Simulation summary

According to transition-state theory on HSE06-D3(BJ)//r²SCAN+rVV10, HfI4 adsorbed on a full inhibitor layer of (dimethylamino)trimethylsilane (bound by SiMe3(NMe2) + H* → SiC3H9* + C2H7N; 2.8 per nm²) on a-SiO₂ with an OH site density of 4.1 sites/nm² (surface cell area 1.45 nm²) (remark: not checked against measurements; one patch of a glass that a learned potential made; the slab has a lower form; with estimated vibrations) has a base-10 logarithm of the rate constant for desorption of the intact molecule in s⁻¹ at 150 °C of 11.1 and a base-10 logarithm of the rate constant for desorption of the intact molecule in s⁻¹ at 250 °C of 12.4.